DFT results

formula  space group  system  method  remark  result
MoPI  P6$_3$mc  isolated sheet, N = 4 layers  DFT-r2SCAN  -  average DOS within approximately ±0.2 eV of the Fermi level 0.371 states/eV per atom
bcc Fe  Im-3m  (001) surface, 11.3 Å film  DFT-PBE  doubtful  average DOS within approximately ±0.2 eV of the Fermi level 1.182 states/eV per atom
SnSrP  P4/nmm  (100) face, 4.3 Å thick film  PW91  -  average DOS within approximately ±0.2 eV of the Fermi level 0.346 states/eV per atom
Hf$_4$N$_3$  I4/mmm  -  DFT-PBEsol  -  average DOS within approximately ±0.2 eV of the Fermi level 0.438 states/eV per atom
AlAuLaMg  F$\bar{4}$3m  -  optB88-vdW  -  average DOS within approximately ±0.2 eV of the Fermi level 0.454 states/eV per atom; average Fermi velocity 6.593 10⁵ m/s
YP  Fm$\bar{3}$m  -  DFT-r2SCAN  -  average DOS within approximately ±0.2 eV of the Fermi level 0.082 states/eV per atom
VMoN2  P-3m1  (10-10) surface, 4.9 Å film  DFT-r2SCAN  -  average DOS within approximately ±0.2 eV of the Fermi level 0.501 states/eV per atom
hcp Sc  -  (10$\bar{1}$0) face, 17.2 Å thick film  r2SCAN+rVV10  -  average DOS within approximately ±0.2 eV of the Fermi level 1.806 states/eV per atom
Ru$_3$Pd  Pm$\bar{3}$m  (111) face, 17.5 Å thick film  DFT-PBE  -  average DOS within approximately ±0.2 eV of the Fermi level 1.242 states/eV per atom
Ni2B  I4/mcm  -  DFT-r2SCAN  -  average DOS within approximately ±0.2 eV of the Fermi level 0.585 states/eV per atom
ZrHfCN  R3m  (11$\bar{2}$0) face, 8.1 Å thick film  DFT-PBEsol  -  average DOS within approximately ±0.2 eV of the Fermi level 0.261 states/eV per atom
CuAl  P$\bar{6}$m2  (11$\bar{2}$0) face, 8.4 Å thick film  DFT-PBE  -  average DOS within approximately ±0.2 eV of the Fermi level 0.386 states/eV per atom
Co$_2$CSe  Pmn2$_1$  (100) face, 7.0 Å thick film  DFT-PBE  -  average DOS within approximately ±0.2 eV of the Fermi level 0.543 states/eV per atom
ZrNiP$_2$  P4/nmm  -  DFT-PBE  -  average DOS within approximately ±0.2 eV of the Fermi level 0.433 states/eV per atom
ZrTaC2  P4/mmm  (110) surface, 6.8 Å film  DFT-PBE  -  average DOS within approximately ±0.2 eV of the Fermi level 0.282 states/eV per atom
MoWSi$_4$  Cmmm  -  DFT-PBE  doubtful  average DOS within approximately ±0.2 eV of the Fermi level 0.089 states/eV per atom
LiInO  P4/mmm  (110) face, 10.4 Å thick film  WC  -  average DOS within approximately ±0.2 eV of the Fermi level 0.146 states/eV per atom
VLi$_2$O$_2$F  -  (100)-oriented slab, slab thickness of about 9 Å, indexed in the ordered cell, V atoms nearest the surface replaced with Ni  DFT-PBEsol  -  average DOS within approximately ±0.2 eV of the Fermi level 0.327 states/eV per atom; spin polarisation near the Fermi level -0.46 %
ZrHfC$_2$  P4/nmm  (100) face, 6.6 Å thick film  DFT-PBEsol  -  average DOS within approximately ±0.2 eV of the Fermi level 0.294 states/eV per atom
MgBaSi  P4/nmm  (100) face, 6.9 Å thick film  WC  -  average DOS within approximately ±0.2 eV of the Fermi level 0.432 states/eV per atom
PdCo  Pmmm  (110) face, 8.5 Å thick film  optB88-vdW  -  average DOS within approximately ±0.2 eV of the Fermi level 0.986 states/eV per atom; spin polarisation near the Fermi level -62.01 %; max. atomic spin moment m$_s$ 1.893 μ_B
Pt2Si  I4/mmm  (100) surface, 3.9 Å film  DFT-PBE  doubtful  average DOS within approximately ±0.2 eV of the Fermi level 0.422 states/eV per atom
AlGaSb$_2$  Cm  -  DFT-PBE  -  average DOS within approximately ±0.2 eV of the Fermi level 0.407 states/eV per atom; average Fermi velocity 8.917 10⁵ m/s
PdSe$_2$  Pa$\bar{3}$  (110) face, 9.0 Å thick film  DFT-PBEsol  -  average DOS within approximately ±0.2 eV of the Fermi level 0.556 states/eV per atom
orthorhombic PdGe  -  (001) face, 6.3 Å thick film  DFT-PBE  -  average DOS within approximately ±0.2 eV of the Fermi level 0.519 states/eV per atom
SrBa$_3$  Fm$\bar{3}$m  (110) face, 10.3 Å thick film  rSCAN  -  average DOS within approximately ±0.2 eV of the Fermi level 1.275 states/eV per atom
PbBi  Fm-3m  (001) surface, 6.4 Å film  DFT-PBEsol  doubtful  average DOS within approximately ±0.2 eV of the Fermi level 0.620 states/eV per atom
FeB-type HfSi  Pnma  (100) face, 6.8 Å thick film  DFT-PBEsol  -  average DOS within approximately ±0.2 eV of the Fermi level 0.485 states/eV per atom
MoPt2-type Ni$_2$V  -  (001) face, 14.8 Å thick film  DFT (LDA)  -  average DOS within approximately ±0.2 eV of the Fermi level 1.044 states/eV per atom
TaTe$_4$  -  (110)-oriented slab, t ≈ 9 Å, outermost Te atoms replaced with Se  optB88-vdW  -  average DOS within approximately ±0.2 eV of the Fermi level 0.436 states/eV per atom
ZrSi2-type HfGe$_2$  -  (001) face, 9.3 Å thick film  DFT-PBE  -  average DOS within approximately ±0.2 eV of the Fermi level 0.352 states/eV per atom
NbScSi$_4$  F222  (110) face, 4.2 Å thick film  DFT-PBE  -  average DOS within approximately ±0.2 eV of the Fermi level 0.617 states/eV per atom